Relaxed structures from a DFT study of an As dangling bond (backed by two Ga and one Al) near the interface of Al2O3 on As-terminated GaAs(001)

They can include metastable forms and reference structures, such as a clean host or a free molecule. Learned potentials proposed many of the starting structures, and made any amorphous part.

A reaction's end (Al56As56Ga48H6NO78, net moment 1 μB), relaxed in r2SCAN:
245
Lattice="11.3358 0 0 0 11.3358 0 -0.0883 -0.3394 31.3893" pbc="T T T"
As 9.648 3.503 0.036
H 1.037 5.986 0.042
As 3.631 3.626 0.341
As 7.556 7.351 0.286
As 0.907 0.421 0.373
As 10.39 10.024 0.569
As 2.389 7.662 0.784
As 4.881 10.187 0.753
As 6.615 0.64 0.898
Ga 8.635 5.35 1.412
Ga 11.246 2.606 1.606
Ga 5.443 2.747 1.756
Ga 2.939 5.473 1.796
Ga 5.981 8.268 1.913
Ga 2.809 11.089 1.908
Ga 0.319 8.239 1.976
Ga 8.661 11.025 2.073
As 7.139 4.057 3.025
As 1.409 4.004 3.118
As 10 6.772 3.072
As 4.424 6.859 3.232
As 4.197 1.252 3.292
As 10.017 1.262 3.296
As 7.241 9.639 3.46
As 1.533 9.712 3.459
Ga 8.492 2.661 4.585
Ga 0.021 5.381 4.58
Ga 5.81 5.407 4.617
Ga 2.8 2.674 4.666
Ga 2.968 8.199 4.717
Ga 8.684 8.15 4.691
Ga 5.688 11.133 4.678
Ga 0.056 11.161 4.754
As 7.131 1.21 6.045
As 4.311 4.038 6.034
As 9.934 4.016 6.049
As 1.471 6.772 6.033
As 1.473 1.226 6.135
As 7.189 6.798 6.089
As 10.013 9.65 6.095
As 4.324 9.677 6.102
Ga 0.005 2.6 7.5
Ga 5.695 2.6 7.461
Ga 2.885 5.405 7.488
Ga 8.558 5.39 7.523
Ga 0.092 8.213 7.471
Ga 5.75 8.243 7.48
Ga 2.884 11.088 7.512
Ga 8.54 11.076 7.459
As 9.944 1.149 8.898
As 4.311 1.175 8.898
As 1.45 3.989 8.904
As 7.111 3.978 8.904
As 4.302 6.837 8.887
As 9.984 6.824 8.893
As 1.469 9.632 8.894
As 7.142 9.661 8.898
Ga 2.865 2.561 10.316
Ga 8.514 2.551 10.321
Ga 0.024 5.389 10.318
Ga 5.705 5.415 10.305
Ga 2.875 8.227 10.326
Ga 8.549 8.219 10.306
Ga 0.016 11.021 10.294
Ga 5.724 11.089 10.31
As 1.441 1.096 11.68
As 4.285 4.008 11.709
As 9.894 4.006 11.722
As 1.447 6.779 11.728
As 7.139 6.8 11.734
As 9.926 9.623 11.74
As 4.292 9.673 11.7
As 7.14 1.131 11.764
Ga 11.293 2.495 13.017
Ga 5.727 2.619 13.111
Ga -0.033 8.138 13.118
Ga 5.725 8.266 13.08
Ga 2.87 11.059 13.143
Ga 2.847 5.365 13.17
Ga 8.488 5.379 13.247
Ga 8.534 11.024 13.218
As 1.397 3.815 14.433
As 9.991 1.131 14.543
As 4.293 1.239 14.484
As 4.332 6.859 14.499
As 1.417 9.542 14.457
As 7.071 9.585 14.615
As 7.072 3.936 14.685
As 9.942 6.776 14.669
Ga 5.687 -0.163 15.898
Ga 11.253 5.071 15.9
Ga 2.861 8.217 15.909
Ga 0.141 11.01 15.905
Ga 2.825 2.533 15.994
Ga 5.515 5.348 16.021
Ga 8.559 2.46 16.076
Ga 8.561 8.261 16.125
As 1.942 6.104 16.994
As 3.729 10.226 17.142
As 9.606 10.178 17.146
As 1.879 0.638 17.394
As 3.724 4.387 17.436
As 7.056 1.054 17.537
As 10.157 3.61 17.488
As 7.066 6.708 17.501
H 5.956 2.14 17.7
H 1.459 6.348 18.406
Al 8.69 5.19 18.573
Al 10.015 9.802 19.41
Al 4.221 10.219 19.496
O 9.712 6.08 19.693
Al 6.369 7.357 19.723
O 10.874 8.29 19.957
O 5.034 8.687 20.017
O 5.294 0.246 20.078
O 8.16 4.29 20.118
O 8.376 10.079 20.101
O 2.208 7.45 20.238
O 2.548 10.268 20.158
Al 7.246 0.077 20.283
O 2.698 1.949 20.258
Al 1.453 0.529 20.396
O 5.443 3.2 20.389
O 5.103 6.212 20.445
Al 1.167 9.03 20.39
O 0.038 10.611 20.41
O 8.236 1.551 20.542
Al 4.414 1.746 20.556
O 0.23 1.918 20.586
O 0.321 4.587 20.611
Al 3.915 7.505 20.712
Al 7.214 3.016 20.771
O 2.805 4.643 20.794
Al 1.509 5.869 20.78
O 7.712 7.696 20.803
Al 1.5 3.225 20.929
Al 9.854 4.715 20.914
Al 9.565 7.381 20.923
Al 4.558 4.646 21.103
Al 9.96 1.609 21.265
Al 7.834 9.186 21.868
O 9.664 3.217 22.044
O 9.575 8.86 22.143
O 7.171 10.872 22.103
O 9.698 6.007 22.168
O 1.044 9.01 22.167
O 1.735 0.573 22.269
O 4.364 1.642 22.325
O 3.731 7.655 22.449
Al 10.91 10.075 22.373
O 10.115 0.355 22.483
O 6.964 2.831 22.548
O 1.273 6.322 22.499
O 4.804 4.457 22.823
O 1.434 3.396 22.881
O 4.1 10.191 22.93
Al 3.367 0.341 23.004
Al 2.035 7.854 23.022
O 6.631 8.485 23.168
Al 4.891 8.761 23.279
Al 5.401 2.572 23.413
Al 8.522 2.995 23.374
Al 1.305 1.748 23.56
Al 7.46 0.175 23.737
Al 1.246 5.012 23.696
Al 9.463 5.878 23.89
O 8.593 1.494 24.211
O 11.161 10.265 24.178
O 8.395 4.452 24.291
O 5.966 0.886 24.36
O 8.686 7.348 24.433
Al 10.001 0.347 24.506
O 2.709 1.081 24.481
O 8.604 10.359 24.537
O 11.26 1.729 24.598
Al 4.536 5.008 24.553
O 11.029 5.317 24.636
O 2.716 5.566 24.558
O 2.018 8.414 24.683
Al 6.693 7.616 24.815
O 4.913 3.276 24.927
O 6.199 5.884 24.974
O 4.88 8.199 24.952
Al 9.068 8.837 25.322
Al 0.732 9.457 25.393
Al 7.39 4.802 25.756
Al 3.438 8.948 25.837
Al 5.573 0.317 25.997
O 4.208 10.546 25.957
Al 2.814 0.487 26.165
O 7.53 8.472 26.261
O 10.675 8.687 26.282
Al 11.259 1.898 26.38
Al 2.688 5.997 26.356
O 1.867 10.291 26.384
O 10.245 0.42 26.47
O 4.089 4.984 26.47
Al 10.753 5.079 26.478
O 8.848 5.541 26.499
Al 4.668 3.336 26.704
O 4.414 1.474 26.828
O 1.661 1.809 26.786
O 6.945 0.011 26.94
O 10.523 3.39 26.897
O 6.485 3.774 26.942
O 1.105 5.545 26.91
O 3.122 7.626 26.999
Al 7.667 8.366 27.99
Al 11.065 8.623 28.099
Al 10.263 0.214 28.242
Al 8.725 5.587 28.26
O 3.701 3.107 28.432
O 10.456 5.493 28.388
Al 1.694 2.311 28.517
O 7.362 6.696 28.476
O 11.125 1.687 28.641
O 9.36 8.557 28.629
Al 6.898 0.068 28.66
Al 4.404 1.346 28.732
Al 6.756 3.52 28.712
O 0.979 7.563 28.683
O 0.155 10.279 28.654
O 8.444 3.952 28.823
Al 0.944 5.663 28.85
Al 2.89 7.644 28.816
Al 10.446 3.426 28.892
O 5.096 -0.286 29.003
O 6.187 1.885 28.987
O 0.95 3.812 29.031
O 8.759 -0.061 29.128
O 2.619 0.854 29.055
O 2.808 5.827 29.114
O 7.057 9.483 29.233
O 4.789 7.736 29.317
O 2.906 9.402 29.339
O 5.63 4.824 29.389
Al 1.711 10.702 29.541
Al 3.864 4.461 29.631
Al 4.701 9.499 29.748
Al 6.068 6.537 29.751
Al 8.754 9.649 30.002
N 0.247 5.777 30.701
H 6.896 0.479 30.831
H 10.879 5.041 30.894
H 11.146 6.672 30.902

A reaction's end (Al56As56Ga48H6NO78, net moment 1 μB), relaxed in r2SCAN:
245
Lattice="11.3358 0 0 0 11.3358 0 -0.0883 -0.3394 31.3893" pbc="T T T"
As 10.067 3.835 0.219
As 3.614 3.589 0.282
As 7.485 7.246 0.34
As 1.074 0.422 0.433
As 1.888 7.302 0.526
As 10.272 9.986 0.517
As 4.887 10.139 0.74
H 11.193 4.69 0.765
As 6.573 0.589 0.934
Ga 8.482 5.359 1.585
Ga 0.011 2.316 1.72
Ga 5.368 2.688 1.756
Ga 2.773 5.344 1.753
Ga 5.895 8.178 1.913
Ga 2.866 11.076 1.925
Ga 0.128 8.223 1.956
Ga 8.579 10.867 2.047
As 7.062 3.947 3.075
As 1.365 3.87 3.181
As 9.92 6.721 3.156
As 4.277 6.769 3.162
As 9.918 1.112 3.309
As 4.203 1.198 3.352
As 1.507 9.626 3.385
As 7.154 9.534 3.481
Ga 8.455 2.566 4.619
Ga 11.306 5.296 4.604
Ga 5.69 5.358 4.584
Ga 2.77 2.583 4.726
Ga 2.891 8.123 4.699
Ga 8.599 8.082 4.748
Ga 0.032 11.041 4.729
Ga 5.662 11.053 4.719
As 1.421 6.699 6.044
As 1.413 1.123 6.143
As 7.1 1.129 6.085
As 9.885 3.936 6.07
As 4.268 3.974 6.063
As 7.09 6.713 6.094
As 4.258 9.594 6.101
As 9.971 9.577 6.109
Ga 5.659 2.535 7.482
Ga 11.3 2.518 7.513
Ga 2.838 5.343 7.507
Ga 8.489 5.318 7.523
Ga 0.042 8.138 7.485
Ga 5.686 8.177 7.493
Ga 2.834 11.006 7.524
Ga 8.515 11.007 7.49
As 4.264 1.107 8.903
As 9.909 1.084 8.927
As 1.406 3.919 8.913
As 7.068 3.913 8.928
As 4.253 6.775 8.91
As 9.925 6.754 8.895
As 1.421 9.56 8.912
As 7.097 9.591 8.907
Ga 2.829 2.5 10.326
Ga 8.481 2.495 10.339
Ga -0.021 5.33 10.32
Ga 5.666 5.359 10.322
Ga 2.833 8.169 10.346
Ga 8.508 8.159 10.318
Ga -0.016 10.96 10.316
Ga 5.687 11.031 10.316
As 1.411 1.041 11.697
As 4.248 3.953 11.722
As 9.858 3.955 11.736
As 1.404 6.721 11.737
As 4.257 9.62 11.712
As 7.102 1.077 11.775
As 7.102 6.745 11.752
As 9.888 9.566 11.755
Ga 11.267 2.452 13.026
Ga 5.7 2.573 13.12
Ga 11.274 8.09 13.13
Ga 5.694 8.221 13.092
Ga 2.814 5.318 13.178
Ga 2.847 11.012 13.158
Ga 8.504 10.981 13.227
Ga 8.461 5.334 13.261
As 1.369 3.772 14.446
As 9.963 1.094 14.55
As 4.269 1.196 14.496
As 4.298 6.817 14.51
As 1.392 9.497 14.47
As 7.044 9.544 14.624
As 7.044 3.893 14.697
As 9.918 6.731 14.682
Ga 11.235 5.033 15.915
Ga 2.835 8.178 15.928
Ga 0.12 10.978 15.907
Ga 5.665 11.132 15.909
Ga 2.805 2.498 16.001
Ga 5.491 5.313 16.029
Ga 8.542 2.428 16.087
Ga 8.543 8.227 16.127
As 1.923 6.063 17.017
As 9.58 10.153 17.139
As 3.707 10.197 17.153
As 1.857 0.61 17.399
As 3.707 4.347 17.446
As 7.042 1.02 17.544
As 10.131 3.585 17.506
As 7.048 6.692 17.495
H 5.944 2.105 17.718
H 1.43 6.29 18.432
Al 8.691 5.206 18.57
Al 10.034 9.829 19.402
Al 4.237 10.247 19.498
O 9.731 6.107 19.669
Al 6.39 7.382 19.715
O 10.9 8.318 19.944
O 5.063 8.719 20.016
O 5.301 0.277 20.076
O 8.169 4.335 20.13
O 8.401 10.118 20.101
O 2.716 1.982 20.247
O 2.232 7.486 20.222
O 2.568 10.301 20.167
Al 7.263 0.117 20.255
Al 1.471 0.562 20.386
O 5.464 3.232 20.388
O 5.122 6.242 20.436
Al 1.189 9.063 20.383
O 0.055 10.643 20.401
O 8.251 1.592 20.529
Al 4.43 1.78 20.552
O 0.25 1.952 20.581
O 0.344 4.622 20.601
Al 3.937 7.536 20.698
Al 7.231 3.054 20.775
O 2.828 4.676 20.787
Al 1.533 5.905 20.763
O 7.742 7.732 20.779
Al 1.521 3.26 20.919
Al 9.877 4.748 20.899
Al 9.589 7.412 20.9
Al 4.579 4.679 21.099
Al 9.975 1.649 21.253
Al 7.865 9.231 21.839
O 9.687 3.256 22.036
O 9.73 6.046 22.148
O 9.601 8.896 22.129
O 7.192 10.914 22.089
O 1.061 9.045 22.158
O 1.756 0.612 22.264
O 4.381 1.687 22.322
O 3.759 7.7 22.433
Al 10.93 10.119 22.361
O 10.125 0.395 22.471
O 1.308 6.36 22.486
O 6.993 2.879 22.551
O 4.83 4.499 22.817
O 1.462 3.437 22.872
O 4.123 10.234 22.928
Al 3.387 0.383 23.003
Al 2.064 7.897 23.007
O 6.668 8.521 23.14
Al 4.928 8.806 23.247
Al 5.432 2.603 23.41
Al 8.553 3.042 23.374
Al 1.328 1.79 23.551
Al 7.49 0.216 23.721
Al 1.288 5.055 23.683
Al 9.508 5.926 23.867
O 8.616 1.538 24.209
O 11.196 10.329 24.163
O 5.992 0.925 24.341
O 8.451 4.5 24.299
O 8.726 7.385 24.427
Al 10.024 0.394 24.502
O 2.728 1.127 24.481
Al 4.578 5.048 24.546
O 8.634 10.404 24.532
O -0.057 1.781 24.585
O 11.069 5.368 24.623
O 2.753 5.607 24.551
O 2.051 8.468 24.665
Al 6.722 7.659 24.791
O 4.963 3.319 24.923
O 4.92 8.248 24.92
O 6.245 5.927 24.966
Al 9.093 8.88 25.314
Al 0.766 9.511 25.372
Al 7.446 4.863 25.758
Al 3.481 8.995 25.801
O 4.231 10.596 25.947
Al 5.597 0.364 25.978
Al 2.834 0.539 26.172
O 7.551 8.502 26.242
Al 2.735 6.041 26.349
O 10.702 8.756 26.257
Al -0.045 1.957 26.36
O 1.884 10.347 26.376
O 10.273 0.494 26.49
O 4.137 5.028 26.454
Al 10.794 5.138 26.46
O 8.906 5.584 26.536
Al 4.717 3.382 26.698
O 4.451 1.523 26.818
O 1.679 1.872 26.789
O 6.973 0.06 26.915
O 10.58 3.454 26.897
O 6.55 3.821 26.934
O 1.139 5.601 26.898
O 3.192 7.675 26.959
Al 7.691 8.387 27.969
Al 11.098 8.727 28.07
Al 10.289 0.299 28.271
Al 8.775 5.618 28.303
O 3.731 3.156 28.41
Al 1.738 2.377 28.524
O 10.508 5.51 28.452
O 7.41 6.723 28.501
Al 6.924 0.121 28.632
O 1.04 7.663 28.571
O 9.383 8.624 28.587
Al 4.436 1.398 28.725
O 11.138 1.778 28.698
Al 6.809 3.559 28.699
O 0.187 10.367 28.675
Al 1.02 5.757 28.825
Al 2.949 7.717 28.766
Al 10.526 3.53 28.867
O 8.508 3.97 28.885
O 5.134 -0.228 29.001
O 2.657 0.9 29.008
O 6.232 1.932 28.981
O 2.878 5.893 29.048
O 8.763 0.002 29.128
O 1.017 3.896 29.054
O 7.052 9.51 29.191
O 4.834 7.775 29.292
O 2.961 9.456 29.332
O 5.66 4.841 29.353
Al 3.893 4.505 29.612
Al 1.767 10.764 29.554
Al 6.081 6.548 29.75
Al 4.771 9.538 29.723
Al 8.733 9.691 29.984
H 11.117 6.908 30.599
N 0.512 6.2 30.658
H 6.862 0.414 30.864
H 0.067 5.412 31.122

A reaction's end (Al56As56Ga48H6NO78, net moment 1 μB), relaxed in HSE06:
245
Lattice="11.3358 0 0 0 11.3358 0 -0.0883 -0.3394 31.3893" pbc="T T T"
As 9.651 3.513 0.019
H 1.087 5.982 0.009
As 3.616 3.627 0.331
As 7.569 7.38 0.273
As 0.896 0.416 0.368
As 10.392 10.036 0.564
As 4.883 10.192 0.75
As 2.399 7.683 0.796
As 6.603 0.636 0.892
Ga 8.639 5.365 1.389
Ga 11.249 2.622 1.596
Ga 5.438 2.754 1.745
Ga 2.943 5.478 1.792
Ga 5.982 8.268 1.903
Ga 2.803 11.084 1.896
Ga 0.307 8.242 1.968
Ga 8.657 11.033 2.064
As 7.141 4.065 3.005
As 1.411 4.008 3.111
As 9.992 6.774 3.065
As 4.426 6.863 3.224
As 4.193 1.252 3.276
As 10.02 1.27 3.282
As 7.238 9.644 3.451
As 1.526 9.713 3.451
Ga 8.49 2.667 4.572
Ga 0.019 5.384 4.573
Ga 5.813 5.408 4.607
Ga 2.8 2.674 4.659
Ga 2.967 8.202 4.709
Ga 8.681 8.155 4.685
Ga 5.683 11.138 4.667
Ga 0.053 11.168 4.747
As 7.13 1.215 6.035
As 4.312 4.041 6.026
As 9.931 4.019 6.042
As 1.47 6.776 6.026
As 1.472 1.229 6.131
As 7.188 6.801 6.084
As 4.322 9.681 6.096
As 10.011 9.655 6.089
Ga 0.003 2.604 7.497
Ga 5.695 2.604 7.456
Ga 2.885 5.408 7.484
Ga 8.558 5.393 7.521
Ga 0.092 8.217 7.467
Ga 5.748 8.247 7.476
Ga 2.883 11.091 7.509
Ga 8.537 11.082 7.455
As 4.311 1.179 8.896
As 9.942 1.152 8.898
As 1.45 3.993 8.902
As 7.111 3.981 8.904
As 4.301 6.841 8.886
As 9.986 6.828 8.891
As 1.468 9.636 8.894
As 7.14 9.665 8.897
Ga 2.865 2.564 10.317
Ga 8.513 2.555 10.324
Ga 0.025 5.393 10.32
Ga 5.704 5.418 10.307
Ga 2.874 8.23 10.328
Ga 8.55 8.223 10.305
Ga 0.015 11.025 10.296
Ga 5.723 11.094 10.312
As 1.441 1.101 11.684
As 4.285 4.011 11.713
As 9.893 4.012 11.727
As 1.448 6.782 11.734
As 7.142 6.802 11.735
As 9.924 9.628 11.744
As 4.29 9.679 11.704
As 7.14 1.133 11.771
Ga 11.291 2.499 13.023
Ga 5.728 2.621 13.117
Ga -0.035 8.142 13.122
Ga 5.73 8.272 13.078
Ga 2.849 5.368 13.178
Ga 8.534 11.028 13.228
Ga 2.869 11.065 13.152
Ga 8.487 5.382 13.255
As 1.397 3.819 14.442
As 4.292 1.242 14.496
As 4.34 6.864 14.498
As 1.415 9.547 14.465
As 9.992 1.135 14.556
As 7.071 9.587 14.625
As 7.075 3.935 14.695
As 9.94 6.782 14.679
Ga 5.687 -0.162 15.91
Ga 11.249 5.077 15.908
Ga 2.863 8.216 15.903
Ga 0.137 11.008 15.921
Ga 2.822 2.537 16.003
Ga 5.519 5.353 16.023
Ga 8.56 2.459 16.095
Ga 8.561 8.266 16.139
As 1.954 6.107 16.982
As 3.715 10.235 17.142
As 9.574 10.21 17.154
As 1.886 0.632 17.404
As 3.718 4.402 17.432
As 10.165 3.611 17.502
As 7.071 6.701 17.509
As 7.05 1.056 17.556
H 5.952 2.142 17.721
H 1.499 6.39 18.392
Al 8.693 5.186 18.581
Al 10.004 9.803 19.415
Al 4.209 10.214 19.495
O 9.71 6.077 19.705
Al 6.358 7.351 19.728
O 10.86 8.292 19.953
O 5.017 8.675 20.007
O 5.284 0.238 20.082
O 8.162 4.285 20.124
O 8.367 10.077 20.106
O 2.193 7.435 20.249
O 2.536 10.254 20.159
Al 7.243 0.078 20.28
O 2.696 1.943 20.268
Al 1.451 0.522 20.404
O 5.442 3.194 20.399
Al 1.153 9.024 20.396
O 0.033 10.606 20.418
O 8.236 1.548 20.549
O 5.091 6.208 20.454
Al 4.411 1.74 20.565
O 0.229 1.91 20.596
O 0.321 4.581 20.623
Al 3.903 7.499 20.712
Al 7.216 3.013 20.776
O 2.803 4.631 20.808
Al 1.511 5.856 20.803
O 7.701 7.697 20.804
Al 1.496 3.215 20.942
Al 9.851 4.714 20.921
Al 9.553 7.38 20.926
Al 4.555 4.639 21.113
Al 9.958 1.607 21.273
Al 7.829 9.188 21.863
O 9.659 3.214 22.046
O 9.566 8.857 22.139
O 7.17 10.871 22.102
O 9.693 6.006 22.174
O 1.03 8.999 22.169
O 1.739 0.569 22.273
O 4.365 1.639 22.332
O 3.728 7.661 22.447
Al 10.9 10.07 22.37
O 10.114 0.351 22.486
O 6.964 2.83 22.55
O 1.276 6.315 22.514
O 4.802 4.447 22.831
O 1.428 3.39 22.89
O 4.091 10.188 22.938
Al 3.368 0.34 23.01
Al 2.034 7.853 23.019
O 6.628 8.488 23.169
Al 4.888 8.763 23.28
Al 5.403 2.572 23.413
Al 8.519 2.993 23.375
Al 1.303 1.74 23.56
Al 7.464 0.175 23.733
Al 1.246 5.005 23.705
Al 9.461 5.872 23.895
O 8.596 1.491 24.206
O 11.153 10.256 24.175
O 8.391 4.448 24.293
O 5.971 0.881 24.357
O 8.688 7.345 24.435
Al 10 0.341 24.502
O 2.705 1.081 24.481
O 8.604 10.36 24.536
O 11.262 1.717 24.598
Al 4.538 4.998 24.561
O 11.026 5.306 24.638
O 2.716 5.552 24.562
O 2.015 8.41 24.678
Al 6.693 7.618 24.813
O 4.933 3.273 24.931
O 4.881 8.202 24.95
O 6.2 5.887 24.974
Al 9.069 8.837 25.316
Al 0.73 9.452 25.386
Al 7.388 4.805 25.755
Al 3.433 8.949 25.828
O 4.204 10.546 25.95
Al 5.568 0.315 25.991
Al 2.814 0.48 26.16
O 7.538 8.47 26.258
O 10.676 8.69 26.278
Al 11.26 1.887 26.376
Al 2.69 5.99 26.355
O 1.873 10.28 26.37
O 10.246 0.418 26.474
O 4.09 4.977 26.46
Al 10.754 5.064 26.478
O 8.855 5.527 26.496
Al 4.678 3.333 26.708
O 4.41 1.469 26.82
O 1.656 1.789 26.791
O 6.935 0.006 26.934
O 10.533 3.378 26.901
O 6.488 3.782 26.944
O 1.104 5.54 26.904
O 3.123 7.622 26.988
Al 7.679 8.363 27.984
Al 11.07 8.626 28.092
Al 10.265 0.212 28.243
Al 8.725 5.573 28.256
O 3.739 3.107 28.423
O 10.457 5.471 28.388
Al 1.667 2.284 28.52
O 7.375 6.694 28.47
Al 6.896 0.061 28.649
O 9.368 8.558 28.625
O 0.16 10.278 28.65
Al 4.41 1.347 28.72
O 11.128 1.683 28.651
Al 6.752 3.519 28.712
O 0.981 7.559 28.669
O 8.436 3.949 28.826
Al 0.953 5.656 28.832
Al 2.892 7.643 28.802
Al 10.457 3.434 28.892
O 5.098 -0.287 29.002
O 6.193 1.879 28.978
O 0.964 3.804 29.022
O 8.759 -0.064 29.121
O 2.623 0.855 29.06
O 2.814 5.826 29.096
O 7.065 9.481 29.22
O 4.79 7.739 29.31
O 2.904 9.398 29.334
O 5.637 4.831 29.397
Al 1.714 10.7 29.542
Al 3.871 4.461 29.619
Al 6.076 6.546 29.744
Al 4.697 9.498 29.744
Al 8.754 9.648 29.994
N 0.281 5.776 30.687
H 6.884 0.482 30.826
H 10.915 5.046 30.891
H 11.193 6.674 30.891

A reaction's end (Al56As56Ga48H6NO78, net moment 1 μB), relaxed in HSE06:
245
Lattice="11.3358 0 0 0 11.3358 0 -0.0883 -0.3394 31.3893" pbc="T T T"
As 10.081 3.852 0.21
As 3.601 3.58 0.27
As 7.502 7.27 0.324
As 1.057 0.402 0.429
As 1.884 7.297 0.504
As 10.283 10.002 0.509
As 4.892 10.141 0.736
H 11.203 4.707 0.771
As 6.566 0.584 0.926
Ga 8.48 5.366 1.565
Ga 0.016 2.321 1.702
Ga 5.367 2.691 1.74
Ga 2.777 5.346 1.74
Ga 0.126 8.223 1.938
Ga 5.899 8.175 1.903
Ga 2.868 11.074 1.915
Ga 8.577 10.87 2.037
As 7.063 3.95 3.057
As 9.918 6.723 3.143
As 4.278 6.77 3.15
As 1.368 3.872 3.168
As 9.921 1.118 3.295
As 4.207 1.199 3.339
As 1.507 9.624 3.372
As 7.154 9.536 3.471
Ga 8.456 2.571 4.607
Ga 11.307 5.299 4.593
Ga 5.693 5.359 4.573
Ga 2.772 2.584 4.716
Ga 2.893 8.123 4.689
Ga 8.601 8.084 4.74
Ga 0.033 11.044 4.715
Ga 5.664 11.056 4.71
As 1.422 6.701 6.036
As 1.415 1.124 6.134
As 7.102 1.133 6.077
As 9.886 3.938 6.062
As 4.27 3.977 6.054
As 7.092 6.714 6.086
As 4.259 9.596 6.093
As 9.973 9.582 6.101
Ga 5.661 2.537 7.476
Ga 11.301 2.52 7.506
Ga 2.84 5.345 7.502
Ga 8.492 5.32 7.519
Ga 0.045 8.142 7.478
Ga 5.688 8.179 7.488
Ga 2.836 11.008 7.518
Ga 8.517 11.01 7.484
As 4.265 1.109 8.9
As 9.911 1.087 8.926
As 1.408 3.921 8.91
As 7.07 3.914 8.926
As 4.254 6.778 8.908
As 9.929 6.757 8.892
As 1.423 9.562 8.91
As 7.099 9.594 8.904
Ga 2.831 2.502 10.326
Ga 8.482 2.497 10.342
Ga -0.018 5.332 10.32
Ga 5.668 5.362 10.322
Ga 2.834 8.171 10.347
Ga 8.511 8.162 10.316
Ga -0.014 10.963 10.316
Ga 5.689 11.034 10.316
As 1.413 1.044 11.7
As 4.249 3.954 11.725
As 9.859 3.96 11.74
As 1.406 6.723 11.741
As 4.256 9.625 11.714
As 7.104 1.077 11.779
As 7.107 6.746 11.752
As 9.888 9.57 11.757
Ga 11.267 2.455 13.03
Ga 5.702 2.575 13.125
Ga 11.274 8.092 13.133
Ga 5.7 8.226 13.09
Ga 2.817 5.32 13.184
Ga 2.847 11.016 13.166
Ga 8.506 10.983 13.236
Ga 8.461 5.336 13.269
As 4.27 1.199 14.507
As 1.371 3.775 14.454
As 4.307 6.82 14.509
As 1.391 9.5 14.478
As 9.966 1.097 14.561
As 7.046 9.546 14.632
As 7.049 3.891 14.707
As 9.917 6.738 14.691
Ga 11.232 5.038 15.92
Ga 2.84 8.176 15.922
Ga 0.117 10.975 15.921
Ga 5.668 11.133 15.919
Ga 2.805 2.5 16.009
Ga 5.497 5.316 16.03
Ga 8.545 2.428 16.104
Ga 8.544 8.232 16.14
As 1.937 6.063 17.003
As 9.55 10.185 17.146
As 3.694 10.206 17.151
As 1.864 0.604 17.409
As 3.704 4.36 17.443
As 10.14 3.587 17.52
As 7.051 6.687 17.504
As 7.039 1.021 17.56
H 5.942 2.107 17.733
H 1.471 6.328 18.416
Al 8.694 5.203 18.578
Al 10.023 9.832 19.407
Al 4.223 10.243 19.498
O 9.727 6.106 19.681
Al 6.378 7.377 19.721
O 10.886 8.322 19.941
O 5.044 8.709 20.005
O 5.29 0.271 20.078
O 8.171 4.33 20.134
O 8.39 10.116 20.105
O 2.216 7.472 20.235
O 2.555 10.289 20.167
Al 7.259 0.118 20.255
O 2.712 1.977 20.256
Al 1.468 0.557 20.395
O 5.462 3.227 20.397
O 5.109 6.239 20.446
Al 1.174 9.058 20.389
O 0.048 10.639 20.41
O 8.251 1.589 20.536
Al 4.426 1.775 20.558
O 0.248 1.947 20.59
O 0.343 4.618 20.613
Al 3.924 7.533 20.7
Al 7.233 3.051 20.779
O 2.824 4.665 20.801
Al 1.533 5.892 20.788
O 7.729 7.734 20.782
Al 1.516 3.251 20.933
Al 9.873 4.749 20.905
Al 9.577 7.413 20.904
Al 4.575 4.672 21.108
Al 9.973 1.648 21.261
Al 7.857 9.233 21.837
O 9.681 3.255 22.037
O 9.59 8.895 22.126
O 7.189 10.913 22.088
O 9.724 6.047 22.153
O 1.046 9.036 22.161
O 1.758 0.611 22.269
O 4.381 1.685 22.327
O 3.753 7.706 22.432
Al 10.919 10.115 22.359
O 10.124 0.393 22.475
O 1.309 6.355 22.502
O 6.992 2.878 22.552
O 4.827 4.488 22.824
O 1.453 3.432 22.883
O 4.113 10.233 22.934
Al 3.387 0.384 23.008
Al 2.06 7.898 23.006
O 6.661 8.524 23.144
Al 4.922 8.809 23.252
Al 5.431 2.607 23.407
Al 8.548 3.041 23.373
Al 1.325 1.784 23.554
Al 7.492 0.218 23.717
Al 1.285 5.049 23.695
Al 9.502 5.922 23.872
O 8.618 1.538 24.204
O 11.186 10.321 24.16
O 5.995 0.922 24.338
O 8.443 4.498 24.297
O 8.726 7.384 24.429
Al 10.023 0.39 24.498
O 2.725 1.128 24.481
O 8.632 10.406 24.53
O -0.055 1.769 24.59
Al 4.576 5.04 24.553
O 11.063 5.36 24.626
O 2.751 5.594 24.558
O 2.046 8.464 24.661
Al 6.718 7.662 24.791
O 4.98 3.318 24.926
O 4.918 8.255 24.922
O 6.242 5.931 24.966
Al 9.093 8.882 25.307
Al 0.762 9.508 25.365
Al 7.44 4.865 25.754
Al 3.471 8.999 25.797
O 4.226 10.599 25.943
Al 5.592 0.365 25.972
Al 2.833 0.533 26.167
O 7.556 8.501 26.238
O 10.7 8.759 26.252
Al -0.045 1.945 26.364
O 4.135 5.02 26.448
Al 2.734 6.036 26.352
O 1.89 10.336 26.362
O 10.271 0.49 26.493
Al 10.794 5.127 26.46
O 8.906 5.57 26.53
Al 4.723 3.38 26.698
O 4.448 1.522 26.812
O 1.677 1.855 26.792
O 6.962 0.06 26.91
O 10.586 3.445 26.897
O 6.549 3.829 26.937
O 1.135 5.598 26.893
O 3.189 7.672 26.952
Al 7.702 8.383 27.963
Al 11.099 8.729 28.062
Al 10.287 0.296 28.27
Al 8.771 5.602 28.294
O 3.743 3.153 28.403
O 10.505 5.496 28.444
Al 1.734 2.367 28.521
O 7.417 6.72 28.494
Al 6.92 0.114 28.622
O 1.037 7.66 28.561
O 9.388 8.626 28.583
Al 4.439 1.397 28.716
O 11.137 1.775 28.695
Al 6.803 3.558 28.698
O 0.189 10.366 28.669
Al 1.021 5.753 28.813
Al 2.946 7.716 28.758
Al 10.535 3.529 28.858
O 8.502 3.964 28.885
O 5.134 -0.23 29
O 2.66 0.9 29.01
O 6.23 1.928 28.973
O 1.023 3.889 29.043
O 2.878 5.89 29.032
O 8.759 0.001 29.121
O 7.057 9.507 29.175
O 4.831 7.776 29.287
O 2.957 9.454 29.328
O 5.661 4.844 29.358
Al 1.767 10.764 29.55
Al 3.894 4.503 29.603
Al 6.084 6.554 29.742
Al 4.763 9.536 29.719
Al 8.729 9.691 29.975
N 0.517 6.195 30.645
H 11.12 6.897 30.581
H 6.858 0.413 30.858
H 0.075 5.402 31.101
